First-principles data

## BaPdH2 (R-3m)
rSCAN results
mean electron effective mass: 0.32 electron masses